Relaxed structures from a DFT study of these cases:
- Zr in place of one N atom in the top plane of the N-terminated ε-TaN(10-11) surface
- Zr in place of one N atom 0.8 Å below the N-terminated ε-TaN(10-11) surface
- Zr in place of one N atom 4.8 Å below the N-terminated ε-TaN(10-11) surface

They can include metastable forms, forms that only their symmetry keeps from distorting, and reference structures, such as a clean host or a free molecule. Many lattices were held, and may come from another functional. Learned potentials proposed many of the starting structures, and made any amorphous part.

A slab (44 N, 45 Ta and 1 Zr atoms), relaxed in rev-vdW-DF2 with the first 33 atoms held:
90
Lattice="9.488 0 0 -3.4012 8.8574 0 0 0 25.2" pbc="T T F"
N 0.359 2.33 5.5
N 5.551 5.282 5.5
N 1.255 8.235 5.5
Ta 6.535 0.306 6.053
Ta 2.239 3.258 6.053
Ta -2.057 6.211 6.053
Ta 0.359 0.523 6.462
N 7.238 2.316 6.462
Ta 5.551 3.475 6.462
N 2.942 5.268 6.462
Ta 1.254 6.428 6.462
N -1.355 8.221 6.462
Ta 3.671 0.74 6.87
Ta -0.625 3.692 6.87
Ta 4.566 6.645 6.87
N 3.864 2.828 7.423
N -0.433 5.78 7.423
N 4.759 8.732 7.423
N 5.551 0.68 7.949
N 1.254 3.633 7.949
N 6.446 6.585 7.949
Ta 7.431 1.608 8.502
Ta 3.134 4.561 8.502
Ta -1.162 7.513 8.502
N 2.942 0.666 8.91
Ta 1.254 1.825 8.91
N -1.355 3.619 8.91
Ta 6.446 4.778 8.91
N 3.837 6.571 8.91
Ta 2.15 7.73 8.91
Ta 4.566 2.043 9.318
Ta 0.27 4.995 9.318
Ta 5.462 7.948 9.318
N -0.43 1.183 9.873
N 4.763 4.129 9.878
N 0.467 7.082 9.88
N 6.445 1.982 10.405
N 2.146 4.93 10.407
N -2.142 7.884 10.4
Ta 4.025 5.861 10.946
Ta 8.329 2.921 10.958
Ta -0.261 8.822 10.951
Ta 6.443 0.177 11.357
N 3.841 1.974 11.372
Ta 2.154 3.127 11.369
N -0.458 4.923 11.381
Ta -2.139 6.082 11.362
N 4.727 7.877 11.352
Ta 0.281 0.402 11.753
Ta 5.468 3.354 11.782
Ta 1.164 6.297 11.782
N 0.471 2.492 12.332
N 5.661 5.437 12.322
N 1.362 8.39 12.327
N 2.161 0.339 12.851
N 7.348 3.301 12.863
N 3.04 6.226 12.853
Ta 4.045 1.271 13.424
Ta 4.916 7.162 13.378
Ta -0.261 4.213 13.451
N 9.03 0.323 13.73
Ta 7.366 1.486 13.797
N 4.746 3.283 13.822
Ta 3.042 4.418 13.831
N 0.441 6.212 13.833
Ta -1.24 7.389 13.814
Ta 1.171 1.672 14.242
Ta 2.06 7.598 14.229
Ta 6.362 4.668 14.255
N 6.525 6.744 14.705
N 5.681 0.844 14.765
N 1.35 3.763 14.797
N 3.079 1.599 15.299
N 3.913 7.491 15.278
N -1.251 4.581 15.377
Ta 5.759 8.495 15.763
Ta 4.992 2.648 15.889
Ta 0.682 5.571 15.924
Ta 8.222 2.689 16.228
Ta 3.875 5.653 16.25
Ta -0.326 8.606 16.219
N 0.481 1.556 16.347
N 5.634 4.676 16.317
N 1.398 7.555 16.314
Ta 6.389 0.137 16.56
Ta 2.129 2.992 16.625
Ta -2.266 6.198 16.56
N 6.567 2.068 17.114
N 2.253 4.926 17.152
Zr 0.997 0.299 18.081

A slab (44 N, 45 Ta and 1 Zr atoms), relaxed in rev-vdW-DF2 with the first 33 atoms held:
90
Lattice="9.488 0 0 -3.4012 8.8574 0 0 0 25.2" pbc="T T F"
N 0.359 2.33 5.5
N 5.551 5.282 5.5
N 1.255 8.235 5.5
Ta 6.535 0.306 6.053
Ta 2.239 3.258 6.053
Ta -2.057 6.211 6.053
Ta 0.359 0.523 6.462
N 7.238 2.316 6.462
Ta 5.551 3.475 6.462
N 2.942 5.268 6.462
Ta 1.254 6.428 6.462
N -1.355 8.221 6.462
Ta 3.671 0.74 6.87
Ta -0.625 3.692 6.87
Ta 4.566 6.645 6.87
N 3.864 2.828 7.423
N -0.433 5.78 7.423
N 4.759 8.732 7.423
N 5.551 0.68 7.949
N 1.254 3.633 7.949
N 6.446 6.585 7.949
Ta 7.431 1.608 8.502
Ta 3.134 4.561 8.502
Ta -1.162 7.513 8.502
N 2.942 0.666 8.91
Ta 1.254 1.825 8.91
N -1.355 3.619 8.91
Ta 6.446 4.778 8.91
N 3.837 6.571 8.91
Ta 2.15 7.73 8.91
Ta 4.566 2.043 9.318
Ta 0.27 4.995 9.318
Ta 5.462 7.948 9.318
N -0.428 1.178 9.88
N 4.761 4.133 9.875
N 0.467 7.082 9.877
N 6.449 1.981 10.401
N 2.151 4.935 10.406
N -2.151 7.882 10.41
Ta 8.332 2.918 10.949
Ta -0.272 8.814 10.946
Ta 4.033 5.872 10.958
Ta 6.456 0.177 11.357
N 3.835 1.965 11.354
Ta 2.153 3.131 11.358
N -0.457 4.93 11.367
Ta -2.15 6.078 11.37
N 4.735 7.876 11.38
Ta 0.267 0.394 11.785
Ta 5.467 3.348 11.758
Ta 1.174 6.307 11.778
N 0.469 2.49 12.325
N 5.654 5.435 12.334
N 1.37 8.39 12.315
N 7.356 3.299 12.843
N 2.139 0.32 12.853
N 3.057 6.245 12.866
Ta 4.018 1.244 13.382
Ta -0.254 4.232 13.419
Ta 4.934 7.168 13.457
N 4.739 3.236 13.742
N 9.029 0.322 13.84
Ta 7.351 1.496 13.819
Ta 3.084 4.424 13.797
N 0.444 6.247 13.81
Ta -1.268 7.373 13.831
Ta 1.152 1.709 14.231
Ta 6.36 4.624 14.236
Ta 2.075 7.617 14.24
N 5.645 0.825 14.722
N 1.385 3.809 14.746
N 6.513 6.706 14.823
N 3.011 1.596 15.266
N -1.22 4.606 15.282
N 3.957 7.508 15.386
Ta 4.859 2.592 15.769
Ta 0.7 5.628 15.879
Ta 5.848 8.574 15.929
Ta 8.164 2.787 16.244
Ta 3.99 5.569 16.23
Ta -0.413 8.63 16.234
N 0.426 1.729 16.277
N 1.344 7.621 16.295
Ta 2.1 3.122 16.545
Ta 6.343 0.216 16.555
Ta -2.1 6.051 16.606
N 2.296 5.055 17.077
N 6.414 2.185 17.229
N -2.055 7.972 17.163
Zr 5.804 4.013 18.037

A slab (44 N, 45 Ta and 1 Zr atoms), relaxed in rev-vdW-DF2 with the first 33 atoms held:
90
Lattice="9.488 0 0 -3.4012 8.8574 0 0 0 25.2" pbc="T T F"
N 0.359 2.33 5.5
N 5.551 5.282 5.5
N 1.255 8.235 5.5
Ta 6.535 0.306 6.053
Ta 2.239 3.258 6.053
Ta -2.057 6.211 6.053
Ta 0.359 0.523 6.462
N 7.238 2.316 6.462
Ta 5.551 3.475 6.462
N 2.942 5.268 6.462
Ta 1.254 6.428 6.462
N -1.355 8.221 6.462
Ta 3.671 0.74 6.87
Ta -0.625 3.692 6.87
Ta 4.566 6.645 6.87
N 3.864 2.828 7.423
N -0.433 5.78 7.423
N 4.759 8.732 7.423
N 5.551 0.68 7.949
N 1.254 3.633 7.949
N 6.446 6.585 7.949
Ta 7.431 1.608 8.502
Ta 3.134 4.561 8.502
Ta -1.162 7.513 8.502
N 2.942 0.666 8.91
Ta 1.254 1.825 8.91
N -1.355 3.619 8.91
Ta 6.446 4.778 8.91
N 3.837 6.571 8.91
Ta 2.15 7.73 8.91
Ta 4.566 2.043 9.318
Ta 0.27 4.995 9.318
Ta 5.462 7.948 9.318
N -0.426 1.182 9.874
N 4.759 4.128 9.876
N 0.467 7.083 9.875
N 6.45 1.979 10.404
N 2.146 4.94 10.407
N -2.144 7.88 10.405
Ta 4.024 5.868 10.944
Ta 8.335 2.921 10.953
Ta -0.263 8.815 10.955
Ta 6.451 0.173 11.357
N 3.842 1.968 11.374
Ta 2.166 3.137 11.368
N -0.466 4.936 11.374
Ta -2.162 6.082 11.379
N 4.738 7.879 11.355
Ta 0.289 0.395 11.762
Ta 5.465 3.344 11.775
Ta 1.155 6.311 11.782
N 0.483 2.501 12.322
N 5.626 5.41 12.292
N 1.366 8.398 12.322
N 7.36 3.285 12.84
N 3.036 6.259 12.849
N 2.171 0.3 12.875
Ta 4.04 1.261 13.432
Ta -0.263 4.241 13.434
Ta 4.946 7.161 13.386
N 9.064 0.313 13.752
Ta 7.37 1.481 13.803
N 4.742 3.27 13.821
Ta 3.066 4.451 13.801
N 0.384 6.282 13.821
Ta -1.356 7.378 13.889
Ta 1.2 1.714 14.223
Ta 6.373 4.66 14.195
Ta 2.049 7.643 14.236
N 5.669 0.846 14.779
N 1.392 3.835 14.757
N 3.967 7.557 15.213
N 3.065 1.553 15.344
N -1.23 4.605 15.311
Ta 5.843 8.619 15.81
Ta 4.969 2.628 15.876
Ta 0.733 5.646 15.897
Ta 8.211 2.719 16.186
N 5.638 4.583 16.172
N 0.486 1.729 16.261
N 1.258 7.655 16.271
Ta -0.59 8.557 16.282
Ta 4.027 5.813 16.352
Ta 6.508 0.065 16.616
Ta 2.142 3.141 16.56
Zr 7.195 5.903 16.791
N 6.588 2.016 17.101
N 2.301 5.041 17.111
N -2.347 8.072 17.471
Ta 5.374 7.557 18.232

A slab (44 N, 45 Ta and 1 Zr atoms), relaxed in rev-vdW-DF2 with the first 33 atoms held:
90
Lattice="9.488 0 0 -3.4012 8.8574 0 0 0 25.2" pbc="T T F"
N 0.359 2.33 5.5
N 5.551 5.282 5.5
N 1.255 8.235 5.5
Ta 6.535 0.306 6.053
Ta 2.239 3.258 6.053
Ta -2.057 6.211 6.053
Ta 0.359 0.523 6.462
N 7.238 2.316 6.462
Ta 5.551 3.475 6.462
N 2.942 5.268 6.462
Ta 1.254 6.428 6.462
N -1.355 8.221 6.462
Ta 3.671 0.74 6.87
Ta -0.625 3.692 6.87
Ta 4.566 6.645 6.87
N 3.864 2.828 7.423
N -0.433 5.78 7.423
N 4.759 8.732 7.423
N 5.551 0.68 7.949
N 1.254 3.633 7.949
N 6.446 6.585 7.949
Ta 7.431 1.608 8.502
Ta 3.134 4.561 8.502
Ta -1.162 7.513 8.502
N 2.942 0.666 8.91
Ta 1.254 1.825 8.91
N -1.355 3.619 8.91
Ta 6.446 4.778 8.91
N 3.837 6.571 8.91
Ta 2.15 7.73 8.91
Ta 4.566 2.043 9.318
Ta 0.27 4.995 9.318
Ta 5.462 7.948 9.318
N -0.425 1.179 9.876
N 4.758 4.13 9.874
N 0.467 7.084 9.876
N 6.45 1.976 10.403
N 2.146 4.942 10.407
N -2.145 7.881 10.408
Ta 8.338 2.917 10.949
Ta 4.024 5.871 10.946
Ta -0.265 8.816 10.957
Ta 6.452 0.172 11.36
N 3.84 1.968 11.371
Ta 2.164 3.138 11.366
N -0.464 4.935 11.372
Ta -2.16 6.08 11.376
N 4.739 7.879 11.363
Ta 0.288 0.397 11.77
Ta 5.465 3.343 11.766
Ta 1.154 6.313 11.784
N 0.484 2.5 12.322
N 5.626 5.412 12.286
N 1.366 8.4 12.325
N 7.37 3.276 12.824
N 2.167 0.308 12.879
N 3.039 6.268 12.854
Ta 4.038 1.266 13.43
Ta -0.26 4.241 13.428
Ta 4.956 7.161 13.402
N 9.062 0.318 13.777
Ta 7.373 1.486 13.809
N 4.74 3.272 13.809
Ta 3.069 4.46 13.798
N 0.38 6.278 13.82
Ta -1.361 7.37 13.889
Ta 1.193 1.717 14.231
Ta 6.387 4.643 14.157
Ta 2.047 7.64 14.24
N 5.669 0.856 14.779
N 1.391 3.846 14.752
N 3.964 7.563 15.238
N 3.064 1.576 15.331
N -1.226 4.588 15.317
Ta 5.813 8.652 15.844
Ta 4.962 2.663 15.866
Ta 0.702 5.647 15.9
Ta 8.2 2.741 16.223
N 5.68 4.632 16.167
N 0.49 1.753 16.29
Ta 4.015 5.787 16.308
N 1.266 7.651 16.274
Ta -0.551 8.574 16.257
Ta -2.327 6.062 16.495
Ta 6.461 0.119 16.595
Ta 2.137 3.157 16.557
N 6.541 2.049 17.112
N 2.287 5.054 17.108
N -2.239 8.044 17.404
Zr 5.59 7.485 18.417

A slab (44 N, 45 Ta and 1 Zr atoms), relaxed in rev-vdW-DF2 with the first 33 atoms held:
90
Lattice="9.488 0 0 -3.4012 8.8574 0 0 0 25.2" pbc="T T F"
N 0.359 2.33 5.5
N 5.551 5.282 5.5
N 1.255 8.235 5.5
Ta 6.535 0.306 6.053
Ta 2.239 3.258 6.053
Ta -2.057 6.211 6.053
Ta 0.359 0.523 6.462
N 7.238 2.316 6.462
Ta 5.551 3.475 6.462
N 2.942 5.268 6.462
Ta 1.254 6.428 6.462
N -1.355 8.221 6.462
Ta 3.671 0.74 6.87
Ta -0.625 3.692 6.87
Ta 4.566 6.645 6.87
N 3.864 2.828 7.423
N -0.433 5.78 7.423
N 4.759 8.732 7.423
N 5.551 0.68 7.949
N 1.254 3.633 7.949
N 6.446 6.585 7.949
Ta 7.431 1.608 8.502
Ta 3.134 4.561 8.502
Ta -1.162 7.513 8.502
N 2.942 0.666 8.91
Ta 1.254 1.825 8.91
N -1.355 3.619 8.91
Ta 6.446 4.778 8.91
N 3.837 6.571 8.91
Ta 2.15 7.73 8.91
Ta 4.566 2.043 9.318
Ta 0.27 4.995 9.318
Ta 5.462 7.948 9.318
N -0.426 1.18 9.878
N 4.761 4.129 9.875
N 0.466 7.084 9.875
N 6.451 1.981 10.405
N 2.145 4.933 10.407
N -2.143 7.881 10.409
Ta 4.025 5.865 10.941
Ta 8.335 2.918 10.955
Ta -0.262 8.819 10.956
N 4.735 7.877 11.347
Ta 6.456 0.177 11.354
N 3.842 1.973 11.368
Ta 2.154 3.127 11.363
N -0.462 4.929 11.373
Ta -2.154 6.085 11.385
Ta 0.286 0.387 11.774
Ta 5.475 3.355 11.773
Ta 1.154 6.306 11.778
N 0.475 2.486 12.33
N 5.629 5.429 12.291
N 1.369 8.398 12.316
N 3.027 6.243 12.837
N 2.171 0.311 12.881
N 7.36 3.288 12.853
Ta 4.053 1.27 13.418
Ta -0.258 4.23 13.433
Ta 4.905 7.162 13.38
N 9.078 0.283 13.79
Ta 7.403 1.479 13.811
N 4.763 3.29 13.803
Ta 3.061 4.437 13.804
N 0.407 6.253 13.826
Ta -1.307 7.368 13.901
Ta 1.193 1.697 14.24
Ta 6.391 4.72 14.195
Ta 2.051 7.614 14.222
N 5.694 0.854 14.74
N 1.37 3.804 14.76
N 3.103 1.621 15.292
N -1.217 4.596 15.314
N 3.911 7.509 15.262
Ta 5.011 2.678 15.854
Ta 0.724 5.591 15.905
Zr 5.805 8.46 15.918
N 5.733 4.703 16.231
Ta 3.955 5.673 16.196
N 0.493 1.722 16.284
Ta 8.181 2.747 16.254
N 1.367 7.593 16.289
Ta -0.379 8.632 16.253
Ta 6.338 0.162 16.563
Ta 2.214 3.047 16.606
Ta -2.14 6.102 16.592
N 6.512 2.075 17.107
N 2.312 5 17.107
N -2.011 7.975 17.475
Ta 0.971 0.946 18.058

A slab (44 N, 45 Ta and 1 Zr atoms), relaxed in rev-vdW-DF2 with the first 33 atoms held:
90
Lattice="9.488 0 0 -3.4012 8.8574 0 0 0 25.2" pbc="T T F"
N 0.359 2.33 5.5
N 5.551 5.282 5.5
N 1.255 8.235 5.5
Ta 6.535 0.306 6.053
Ta 2.239 3.258 6.053
Ta -2.057 6.211 6.053
Ta 0.359 0.523 6.462
N 7.238 2.316 6.462
Ta 5.551 3.475 6.462
N 2.942 5.268 6.462
Ta 1.254 6.428 6.462
N -1.355 8.221 6.462
Ta 3.671 0.74 6.87
Ta -0.625 3.692 6.87
Ta 4.566 6.645 6.87
N 3.864 2.828 7.423
N -0.433 5.78 7.423
N 4.759 8.732 7.423
N 5.551 0.68 7.949
N 1.254 3.633 7.949
N 6.446 6.585 7.949
Ta 7.431 1.608 8.502
Ta 3.134 4.561 8.502
Ta -1.162 7.513 8.502
N 2.942 0.666 8.91
Ta 1.254 1.825 8.91
N -1.355 3.619 8.91
Ta 6.446 4.778 8.91
N 3.837 6.571 8.91
Ta 2.15 7.73 8.91
Ta 4.566 2.043 9.318
Ta 0.27 4.995 9.318
Ta 5.462 7.948 9.318
N 9.045 1.149 9.901
N 4.729 4.113 9.931
N 0.436 7.115 9.896
N 2.119 5.21 10.328
N 6.452 1.959 10.42
N -2.172 7.866 10.423
Ta 2.615 3.353 10.81
Ta 8.333 2.895 10.997
Ta 4.032 5.906 10.97
Ta -0.314 8.815 11.001
Ta 6.404 0.166 11.408
N -0.505 4.91 11.399
Ta -2.185 6.059 11.393
N 4.655 7.833 11.405
N 3.925 1.874 11.463
Ta 5.484 3.289 11.837
Ta 1.1 6.29 11.825
Ta 0.165 0.215 11.884
N 5.621 5.384 12.38
N 1.321 8.346 12.384
Zr 1.406 2.483 12.573
N 2.082 0.308 12.943
N 7.309 3.249 12.908
N 2.988 6.189 12.896
Ta 4.009 1.166 13.544
Ta -0.443 4.251 13.529
Ta 4.852 7.065 13.515
Ta 7.361 1.42 13.887
N 4.675 3.193 13.881
Ta 3.023 4.39 13.887
N 0.393 6.18 13.892
Ta -1.31 7.321 13.898
N 8.95 0.12 13.959
Ta 6.278 4.567 14.316
Ta 2.005 7.538 14.301
Ta 1.024 1.323 14.691
N 5.647 0.777 14.843
N 1.299 3.602 14.777
N 6.489 6.633 14.876
N 3.847 7.393 15.395
N 3.027 1.469 15.522
N -1.329 4.457 15.469
Ta 4.895 2.558 15.994
Ta 0.6 5.512 15.955
Ta 5.705 8.372 16.11
Ta 3.807 5.564 16.321
Ta 8.112 2.6 16.373
N 5.546 4.532 16.38
N 1.282 7.495 16.369
Ta -0.504 8.44 16.373
Ta 6.3 0.047 16.655
N 0.363 1.632 16.693
Ta 2.01 3.034 16.676
Ta 7.189 5.919 16.673
N 6.436 1.946 17.24
N 2.14 4.921 17.221
N -2.167 7.796 17.294

A slab (44 N, 45 Ta and 1 Zr atoms), relaxed in rev-vdW-DF2 with the first 33 atoms held:
90
Lattice="9.488 0 0 -3.4012 8.8574 0 0 0 25.2" pbc="T T F"
N 0.359 2.33 5.5
N 5.551 5.282 5.5
N 1.255 8.235 5.5
Ta 6.535 0.306 6.053
Ta 2.239 3.258 6.053
Ta -2.057 6.211 6.053
Ta 0.359 0.523 6.462
N 7.238 2.316 6.462
Ta 5.551 3.475 6.462
N 2.942 5.268 6.462
Ta 1.254 6.428 6.462
N -1.355 8.221 6.462
Ta 3.671 0.74 6.87
Ta -0.625 3.692 6.87
Ta 4.566 6.645 6.87
N 3.864 2.828 7.423
N -0.433 5.78 7.423
N 4.759 8.732 7.423
N 5.551 0.68 7.949
N 1.254 3.633 7.949
N 6.446 6.585 7.949
Ta 7.431 1.608 8.502
Ta 3.134 4.561 8.502
Ta -1.162 7.513 8.502
N 2.942 0.666 8.91
Ta 1.254 1.825 8.91
N -1.355 3.619 8.91
Ta 6.446 4.778 8.91
N 3.837 6.571 8.91
Ta 2.15 7.73 8.91
Ta 4.566 2.043 9.318
Ta 0.27 4.995 9.318
Ta 5.462 7.948 9.318
N 4.75 4.115 9.933
N 0.439 7.094 9.877
N -0.381 1.174 9.986
N 2.115 5.232 10.271
N 6.425 1.939 10.389
N -2.167 7.803 10.418
Ta 4.094 5.962 10.929
Ta 8.242 2.936 10.98
Ta -0.296 8.744 10.995
Ta 2.898 3.666 11.17
Ta 6.387 0.17 11.401
N 3.885 1.837 11.403
N -0.457 4.884 11.409
Ta -2.145 6.029 11.405
N 4.611 7.846 11.4
Ta 5.528 3.276 11.845
Ta 1.133 6.287 11.818
Zr 1.312 2.196 11.898
Ta 0.161 0.053 11.954
N 5.661 5.396 12.389
N 1.329 8.337 12.388
N 2.116 0.29 12.932
N 7.357 3.251 12.93
N 3.012 6.165 12.908
Ta 4.007 1.209 13.498
Ta -0.302 4.149 13.497
Ta 4.858 7.04 13.543
Ta 7.373 1.405 13.865
N 4.712 3.197 13.898
Ta 3.005 4.341 13.909
N 0.426 6.149 13.881
Ta -1.258 7.31 13.891
N 8.989 0.138 13.983
Ta 6.33 4.573 14.306
Ta 2.022 7.532 14.297
Ta 1.066 1.498 14.498
N 5.649 0.772 14.819
N 1.303 3.67 14.889
N 6.534 6.643 14.863
N 3.023 1.515 15.416
N -1.28 4.463 15.402
N 3.878 7.396 15.41
Ta 4.916 2.564 15.981
Ta 0.632 5.524 15.971
Ta 5.777 8.42 16.058
Ta 8.14 2.608 16.327
Ta 3.86 5.569 16.339
Ta -0.467 8.504 16.331
N 5.598 4.54 16.371
N 1.293 7.513 16.365
N 0.389 1.592 16.537
Ta 6.327 0.053 16.636
Ta 2.064 3.014 16.675
Ta -2.238 5.934 16.652
N 6.478 1.952 17.207
N 2.184 4.917 17.216
N -2.106 7.824 17.247

A slab (44 N, 45 Ta and 1 Zr atoms), relaxed in rev-vdW-DF2 with the first 33 atoms held:
90
Lattice="9.488 0 0 -3.4012 8.8574 0 0 0 25.2" pbc="T T F"
N 0.359 2.33 5.5
N 5.551 5.282 5.5
N 1.255 8.235 5.5
Ta 6.535 0.306 6.053
Ta 2.239 3.258 6.053
Ta -2.057 6.211 6.053
Ta 0.359 0.523 6.462
N 7.238 2.316 6.462
Ta 5.551 3.475 6.462
N 2.942 5.268 6.462
Ta 1.254 6.428 6.462
N -1.355 8.221 6.462
Ta 3.671 0.74 6.87
Ta -0.625 3.692 6.87
Ta 4.566 6.645 6.87
N 3.864 2.828 7.423
N -0.433 5.78 7.423
N 4.759 8.732 7.423
N 5.551 0.68 7.949
N 1.254 3.633 7.949
N 6.446 6.585 7.949
Ta 7.431 1.608 8.502
Ta 3.134 4.561 8.502
Ta -1.162 7.513 8.502
N 2.942 0.666 8.91
Ta 1.254 1.825 8.91
N -1.355 3.619 8.91
Ta 6.446 4.778 8.91
N 3.837 6.571 8.91
Ta 2.15 7.73 8.91
Ta 4.566 2.043 9.318
Ta 0.27 4.995 9.318
Ta 5.462 7.948 9.318
N 9.04 1.158 9.849
N 4.765 4.142 9.874
N 0.472 7.081 9.878
N 6.449 1.996 10.407
N 2.153 4.913 10.423
N -2.138 7.883 10.386
Ta -0.259 8.835 10.93
Ta 8.358 2.91 10.959
Ta 4.021 5.869 10.962
N 3.815 2.024 11.343
Ta 6.452 0.194 11.364
Ta 2.093 3.125 11.396
N -0.434 4.915 11.379
Ta -2.129 6.089 11.364
N 4.722 7.869 11.363
Ta 0.272 0.377 11.736
Ta 5.473 3.375 11.772
Ta 1.169 6.317 11.787
N 5.66 5.463 12.322
N 1.367 8.415 12.316
N 2.151 0.397 12.74
N 7.377 3.327 12.837
N 3.029 6.262 12.88
Ta 4.064 1.314 13.388
Ta 4.906 7.19 13.426
Ta -0.287 4.31 13.452
N 9.059 0.301 13.783
Ta 7.401 1.516 13.806
N 4.753 3.293 13.818
Ta 3.022 4.435 13.841
N 0.4 6.332 13.818
Ta -1.277 7.479 13.768
Zr 1.161 1.783 14.151
Ta 6.346 4.675 14.223
Ta 2.024 7.672 14.261
N 5.663 0.906 14.788
N 1.288 3.905 14.82
N 6.56 6.764 14.761
N 3.926 7.562 15.284
N -1.251 4.603 15.369
Ta 4.98 2.637 15.89
Ta 0.663 5.688 15.866
Ta 5.893 8.528 15.907
Ta 2.758 0.291 16.207
Ta 8.306 2.681 16.214
Ta 3.9 5.75 16.24
N 0.661 1.606 16.313
N 5.603 4.62 16.295
N 1.237 7.812 16.395
Ta 6.477 0.168 16.586
Ta 2.071 3.181 16.613
Ta -2.269 5.993 16.578
N 6.66 2.056 17.119
N 3.535 1.916 17.184
N 2.239 5.123 17.165
N -1.996 7.951 17.275
Ta -0.141 7.272 17.906
